DFT results

| Crystal | Space group | Functional | Remark | Energy of mixing from KMgF3 and KCdF3 in the Pm-3m structure [meV/atom] |
|---|---|---|---|---|
| K3MgCd2F9 | P-3m1 | DFT-r2SCAN | doubtful: the cell and its end members may not have kept one structure | -0.694 |